First-principles data

- reaction Ru(CH2CHCHCH2)(PhEt)* + O* → Ru(CH2CHCHCH)(PhEt)* + OH* on Ru(0001) precovered with 5.0 O per nm², 1.59 nm² cell, PhEt: ethylbenzene: RPBE//rev-vdW-DF2 (remark: the clean surface's cell may differ in width) TS energy shift, covered minus clean surface, gas-referenced 1.02 eV
- 4H-SiC(11-20), clean before adsorbing 29.8 H nm⁻², removal of one surface atom as CH4(g), 1.07 nm² cell: RPBE//r²SCAN+rVV10 (remark: not checked against measurements; a rebuilt layer, which a real surface needn't reach; an upper bound) removal energy at the easiest site found, with any ligands taken from the surface 1.63 eV
- Ni (space group Fm-3m), (301) surface, unreconstructed, vicinal to (100): DFT (PBEsol) (remark: not checked against measurements) E_surf 2.83 J m⁻² [lab value: Ni (Fm-3m): mean surface energy = 2.28 J/m² (crystal-vapor)]
- a-Ga-Zn-O (cation ratio Ga:Zn = 1:1), Zn atom (bonded to 4 O at 1.94 to 1.99 Å), defect-free, quenched sample 7: r²SCAN with semicore states (remark: such values missed their lab check; a learned potential made the glass; the sign means little, as η is near 1) ⁶⁷Zn quadrupole coupling constant (C_Q) -6.6 MHz
- near-interfacial V_O defect with one N atom added, a-HfO2 on a-InGa3Zn2O8, 0.7 Å into the amorphous InGa3Zn2O8 from interface 1: hybrid DFT (HSE06) (remark: one site in one model; a metastable level; the glass itself may hold the carrier; includes a wider rearrangement of the stack; an unsure charge correction; this method missed its lab check) +5/+4 trap level above the valence band edge of amorphous InGa3Zn2O8 2.67 eV
- bare Ge(100), with buckled dimers (p(2×2)), surface Ge atom (bonded to 3 Ge, and to O of the adsorbate; 0.6 Å below the adsorbate-free surface's top heavy atom; one of 2 alike) beside intact adsorbed O2, coverage 0.78 per nm²: PBEsol ΔSCF on r²SCAN+rVV10 geometries (remark: a 3p hole stands in for the 3d one; at best metastable, as a reacted form is lower) EB(Ge 3d5/2) (adsorbate-free surface E_vac = 0, calibrated to one experimental line) 33.91 eV, Ge 3d5/2 BE shift from the substrate signal 0.09 eV
- SiFI3 adsorbed on Si-terminated ZrSi2(021) (c < a < b): detailed balance with unit sticking on optB88-vdW//rev-vdW-DF2 (remark: the same calculation in rev-vdW-DF2 missed its lab check on binding energies; some starts fell apart, so it may be short-lived) log10 of the desorption rate constant in s⁻¹ at 200 °C 7.8, log10 of the desorption rate constant in s⁻¹ at 300 °C 9.3, log10 of the desorption rate constant in s⁻¹ at 400 °C 10.4
- amorphous In-Zn oxide (In:Zn = 1:1), hydroxyl's O at interstitial H (charge +1): r²SCAN with half a core hole (remark: such values missed their lab check; a learned potential made the glass; some sites aren't minima in HSE06; some sites include a lasting rearrangement of the glass) shift of the intensity-weighted mean energy of the oxygen K-edge absorption from the same atom's defect-free value, averaged across 28 sites 1.48 eV, ΔE_centroid (O K-edge XAS, same atom with defect minus without, min over 28 sites) 1.10 eV, O K-edge XANES centroid shift vs. the same atom without the defect (max of 28 sites) 2.10 eV, 1σ spread in the O K-edge centroid shift across 28 sites 0.24 eV, mean O K-edge XAS centroid shift for the 9 sites bonded to 2 In and 1 Zn, relative to the same atom in the defect-free structure 1.44 eV, ΔE_centroid(O K-edge), defect minus pristine at the same atom, mean of 8 sites bonded to 3 In 1.63 eV
- the gas-phase dissociative ionization e⁻ + Me2NNH2 → NMe2⁺ (rearranged) + NH2 + 2 e⁻, parent molecule: 1,1-dimethylhydrazine: B2GP-PLYP-D3(BJ)//ωB97X-D3(BJ) (remark: this method's mean absolute error is over its lab check's limit) thermochemical threshold Eth(0 K) 8.22 eV
- one adsorbed Re atom on an Rh(111) substrate: transition-state theory on PBEsol (remark: the same calculation in r2SCAN+rVV10 missed its lab check on barriers) surface-diffusion hop rate per path, lowest-barrier direction, 25 °C 23000 s⁻¹, surface-diffusion hop rate per path, lowest-barrier direction, 100 °C 1e+06 s⁻¹, surface-diffusion hop rate per path, lowest-barrier direction, 250 °C 7.3e+07 s⁻¹, surface-diffusion hop rate per path, lowest-barrier direction, 400 °C 7.8e+08 s⁻¹
- aqueous conversion of [Ce(C7H3NO4)(H2O)6]⁺ (capped square antiprismatic, doublet, ligand bound by 2 carboxyl O and 1 ring N) to [Ce(C7H3NO4)(H2O)4]⁺ (capped trigonal prismatic, doublet, ligand bound by 2 carboxyl O and 1 ring N), balanced by liquid water; ligand, in any protonation state: dipicolinate: LC-ωPBE-D3(BJ)/SMD//B3LYP-D4 with no outer waters (remark: not checked against measurements) standard free energy change ΔG° at 25 °C 1.6 kJ mol⁻¹
- amorphous mixed oxide of indium, gallium and zinc in the atomic proportions 1:3:6, O atom (bonded to 1 In, 1 Ga and 2 Zn; 3.43 Å from the defect) at interstitial H (charge +1; as a hydroxyl; nearest metals Zn at 2.4 Å, Zn at 2.4 Å, Zn at 2.5 Å, Ga at 2.6 Å and Zn at 2.6 Å): HSE06 on r²SCAN geometries (remark: such values missed their lab check; a learned potential made the glass) oxygen-17 quadrupolar coupling C_Q 2.67 MHz